Calculated properties

DFT-PBE gives the alpha-cristobalite-like carbon dioxide (100) surface in P41212 (8.0-Å-thick slab) an ionization energy of 7.69 eV.

DFT-PBE predicts that ScInGaN3 in P21/m has a Ga–neighbour distance averaged over the 6 closest atoms of 2.205 angstrom.

DFT-PBE gives the Ga2AlP2Sb (11-20) surface in P3m1 (8.1-Å-thick slab) a surface energy per unit area of 0.49 J/m2.

r2SCAN+SOC predicts that the ordered Ni2Ge0.5Si0.5 (100) surface in Pmn21 (3.7-Å-thick slab) has a near-Fermi-level density of states (DOS, window half-width ≈ 0.2 eV) of 0.961 states/eV per atom.

DFT-r2SCAN gives Br substituting for O (site 1 of 4) in Lu2TaNbO8 in P2 (1 in 16) a total magnetization of the cell of 1 μ_B.

PET-OMat-S+D3(BJ) (machine-learned potential) gives ordered Cd0.5Zn0.5AsS3 in C2 an isotropic shear modulus μ (Hill approximation) of 17.56 GPa, a VRH-averaged elastic modulus E of 44.42 GPa, a highest Γ-point phonon frequency of the simulation cell of 409.5 cm-1 and a Poisson's ratio from the Hill-averaged bulk and shear moduli of 0.265.

DFT-r2SCAN predicts that the GaAl2 (001) surface in Immm (4.3-Å-thick slab) has a work function Φ of 4.38 eV.

PBE+D4 predicts that ordered CdSe0.1S0.1Te0.8 in Pm has an electron effective mass of 0.06 mₑ.

DFT-HSE06 gives the (11-20) surface of delafossite LaCuO2 in R-3m (3.8 Å film) a theoretical minimum direct energy gap of 3.722 eV.

TPSS gives Ti2NbCN2 in Immm a near-Fermi-level density of states (DOS, window half-width ≈ 0.4 eV) of 0.358 states/eV per atom.

DFT-PBE predicts that Lu3ScAu4Sn4 in P-43m has a bulk modulus of 86 GPa.

r2SCAN+rVV10 gives Heusler TiAlRu2 (remark: doubtful) a near-Fermi-level density of states (DOS, window half-width ≈ 0.4 eV) of 0.713 states/eV per atom.